With r2SCAN meta-GGA, we obtain for InGaZnO4 (R3m) with F on 1% of the O sites (4.9×10²⁰ cm⁻³) (crystal with Ga and Zn in separate layers, periodic array of neutral dopants, site beside 1 Ga and 3 Zn, at the undoped r2SCAN lattice, site symmetry 3m, no spin-orbit coupling) (remark: not checked against measurements; another form is close in energy, and other methods may prefer it) a M$_{rms}$·V$_{cell}$ for dopant scattering of electrons (q = 0.50 Å⁻¹, states 0.80 eV from E$_c$) of 49 eV Å³.

With transition-state theory on r²SCAN+rVV10, we obtain for the reaction O-H* + Si2Cl6 → O-Si(SiCl3)Cl2* + HCl (first ligand exchange; SiCl3 = trichlorosilyl) on Ge(100) (2×1) dimer surface, one OH and one H per dimer, OH on the same-side atom of successive dimers (lateral cell area of 1.28 nm²) (remark: this method missed its lab check on barriers; a barrierless path may exist; a lower path may exist) a log10 of the surface reaction rate constant in s⁻¹, starting from the adsorbed state, at 400 °C of 10.1.

Calculations on randomly placed Pd atoms on Rh sites in Rh (Fm-3m) (25.0 per 100 lattice sites) with r²SCAN on PBEsol geometries yield a DOS at E$_F$ of 1.4 states/(eV atom).

With r2SCAN meta-GGA, we obtain for H interstitial in amorphous In-W-O (In:W = 14:1) (-1 charge state, OH with O bonded to In×2 (2.17/2.26 Å), d(H···O) = 1.76 Å to the next O) (remark: a learned potential made the glass; this method's wavenumbers just missed their lab check) a harmonic O-H stretching frequency of 3300 cm-1, a R_O-H of 0.987 angstrom and a H Bader charge of 0.61 e.

With HSE06 hybrid DFT, we obtain for Zn in an interstitial position in β-silicon nitride (uncharged) (remark: rough, as an atom is too loosely held to be harmonic) an on-site force constant of Zn along the softest direction of 0.6 eV/Å², a middle eigenvalue of the on-site force-constant matrix of Zn of 7.4 eV/Å² and a largest eigenvalue of the on-site force-constant matrix of Zn of 7.4 eV/Å².

Calculations on tin dioxide (SnO$_2$) (#136) (rutile structure, shear on the (001) plane in the [010] direction, remaining stresses relaxed to zero) with r2SCAN meta-GGA yield a ρv² of the slowest elastic wave under 35% shear strain of 1.4 GPa.

With r²SCAN + T-matrix, we obtain for K on C's site in 3C-SiC (F-43m) (charge +3) (remark: not checked against measurements; the defect's scattering is probably a little low; a charged defect's resonance can depend on the cell's size) a lowest resonant phonon-scattering frequency, sharp or broad, from the scattering phase shifts of 3.2 THz.

Calculations on Si on In's site in ZnInGaO4 (R3m) (ordered model, charge +1, no free-carrier scattering, 1e20 defects/cm³) with HSE06 (partly with r²SCAN force constants) + T-matrix and Boltzmann transport (remark: the same calculation in r2SCAN missed its lab check on dopants that give free carriers; the defect's scattering is probably a little low; the real, disordered material conducts heat much less well) yield a lattice thermal conductivity along the c axis at room temperature of 16.4 W/(m K).

With RPBE//r²SCAN+rVV10, we obtain for the reaction N-H* + BCl3 → N-BCl2* + HCl (first ligand exchange) on α-cristobalite SiO$_2$(101) with NH$_2$ at an areal density of 4.9 × 10¹⁴ cm⁻² (lateral cell size 1.63 nm²) (remark: not checked against measurements; the surface is metastable, as it has a lower form) a binding energy of the reactant to the surface (negative if bound) of -0.69 eV, an energy of reaction ΔE$_r$ (reactants and products both separated) of -0.20 eV, a reaction energy from separated reactants to separated products at the most favorable site found of -0.29 eV, an E(adsorbed products before desorption) − E(separated reactants) of -0.37 eV and a ΔE$_{des}$ (gaseous product) of 0.17 eV.

Calculations on Ta replacing Mg in ordered Mg$_{0.5}$Zn$_{0.5}$O (#26) (ordered alloy, chemical potentials referenced to the elemental phases) with r²SCAN with HSE06 band edges (remark: an unsure finite-size correction; not checked against measurements) yield a formation energy with the Fermi level at midgap of -0.61 eV and an equilibrium charge state for a mid-gap Fermi level of 3 e.

With r²SCAN+rVV10, we obtain for a 6-atom Mg cluster on bare RuO2(110) (unreacted with the surface) (remark: this method missed its lab check; a larger cell may hold a lower, longer shape; rests on an intact structure that is metastable against reacting with the surface; the slab's magnetism may be an artefact) an E(heaped or upright) − E(flat-lying) of 1.99 eV.

Calculations on La replacing Hf in polar orthorhombic hafnium oxide (#29) (charge +2, spin 3/2, about C1 symmetry, nucleus: O with 1 O at 2.08 Å, 2 Hf at 2.09 to 2.11 Å and 1 La at 2.31 Å, 5.19 Å from the atom with the most spin) with r²SCAN on HSE06 geometries (remark: a lower, rearranged state exists; the ground state is unsure; the defect's images may have set the spin's place; the electron may be partly the host's own; in a test radical the isotropic part was over 25% off the all-electron value) yield a ¹⁷O isotropic hyperfine coupling constant of -27.1 MHz and an A$_{dip}$(¹⁷O) (A∥ = A$_{iso}$ + 2A_dip) of -26.9 MHz.

With r²SCAN+rVV10, we obtain for a shorted parallel-plate capacitor made of (0001)-oriented WZ Al$_{0.67}$Sc$_{0.33}$N and (111)-oriented, titanium-terminated TiN electrodes (8 cation planes thick, ordered alloy with zigzag chains of the rarer cation, rock-salt TiN strained to fit the film, abrupt single-domain model, with Pt in place of the metal of the electrode's first plane at its top interface, polarized toward the top interface, planes counted from the interface that the polarization points away from) (remark: not checked against measurements; the electrode is strained by up to 5.6%; an electrode reconstructed) an average Bader charge of the cations in cation plane 1 of 2.15 e, an average Bader charge of the cations in cation plane 2 of 2.23 e, an average Bader charge of the cations in cation plane 3 of 2.23 e, an average Bader charge of the cations in cation plane 4 of 2.22 e, an average Bader charge of the cations in cation plane 5 of 2.22 e and an average Bader charge of the cations in cation plane 6 of 2.23 e.

Calculations on N on O's site next to Y on Zr's site in ZrSiO4 (I41/amd) (in its lowest form at each charge) with HSE06 hybrid DFT (remark: the pair may not be bound; the supercell may bias an open shell's anisotropy; not checked against measurements) yield a linear strain dependence of the formation energy under in-plane biaxial tension on (001), defect charge -1, Fermi level pinned at the valence band edge of -199 meV/%, a minimum ∂E$_{form}$/∂ε over orientations, uniaxial tension along [100] with lateral relaxation, charge state -1, Fermi level at E$_v$ of -118 meV/% and an upper limit over orientations of the formation energy vs. tensile strain slope, uniaxial stress along [100], charge -1, Fermi energy at the valence band edge of -73 meV/%.

With RPBE//rev-vdW-DF2, we obtain for the reaction Ru(Me-amd)2(CO)2* → Ru(Me-amd)2(CO)* + CO* on Al/Ru-terminated RuAl(110) (Me-amd: N,N'-dimethylacetamidinate) (remark: the barrier may be too low, as DFT didn't follow the whole path) an activation energy (E$_a$) relative to the adsorbed reactant state of 0.07 eV and an E$_a$,app (from the gas-phase reactant) of -0.58 eV.

Calculations on Ru in an interstitial position in corundum (alumina) (charge 0, spin 1, about S6 symmetry, nucleus: Al with 6 O at 1.85 to 2.01 Å, 2.81 Å from the atom with the most spin, mean of 6 alike) with HSE06 hybrid DFT (remark: the ground state is unsure) yield a ²⁷Al C$_Q$ of -1.93 MHz, a quadrupolar asymmetry parameter η$_Q$ of 0.85, a N↑ − N↓ in the atom's Voronoi cell of -0.003 electrons, a p-orbital spin population in the atom's PAW sphere of -0.001 electrons and a d-orbital spin population in the atom's PAW sphere of -0.001 electrons.